{"formula": "Li2AgAuTiS4", "sg": "#23", "xc": "B1WC", "calculated band gap Eg [eV]": 2.22}
{"formula": "Ta-Mo-Ni compound TaMo3Ni2", "sg": "#42", "xc": "HISS", "calculated band gap Eg [eV]": 0.00}
{"formula": "ordered Zr3.5Ti0.5CN", "sg": "#44", "xc": "r2SCAN", "calculated band gap Eg [eV]": 0.00}
{"formula": "ordered Sr0.5Ba0.5TiN2", "sg": "#99", "xc": "DD-RSH-CAM", "calculated band gap Eg [eV]": 1.99}
{"formula": "RbBeBr2Cl", "sg": "#36", "xc": "HSE06", "calculated band gap Eg [eV]": 5.81}
{"formula": "V-Rh-Zn compound VRhZn", "sg": "#129", "xc": "HSE06", "calculated band gap Eg [eV]": 0.00}
{"formula": "ordered Mg0.5Cd0.5GeAs2", "sg": "#82", "case": "uniaxially strained by +2% along [100], zero transverse strain", "xc": "r2SCAN", "calculated band gap Eg [eV]": 0.58}
{"formula": "Hf3RuN4 (hafnium ruthenium nitride)", "sg": "#65", "case": "in the unit cell of Hf3TiN4", "xc": "HSE06", "calculated band gap Eg [eV]": 0.00}
{"formula": "CaBi2O6 (calcium bismuth oxide)", "sg": "#162", "xc": "PBEsol", "calculated band gap Eg [eV]": 1.13}
{"formula": "Ti-Au compound Ti3Au", "sg": "#63", "expt.": "Ti3Au (A15, Pm-3n): band gap = 0 eV (a metal, no gap)", "xc": "PBEsol", "calculated band gap Eg [eV]": 0.00}
{"formula": "Zr-Ru-Ni-Ga compound ZrRuNiGa", "sg": "#216", "xc": "HSE06", "calculated band gap Eg [eV]": 0.00}
{"formula": "Ba2LaRuO6 (barium lanthanum ruthenium oxide)", "sg": "#148", "case": "+0.75% equibiaxial strain in (0001)", "xc": "GW (G0W0 from r²SCAN)", "remark": "not the ground state", "calculated band gap Eg [eV]": 1.87}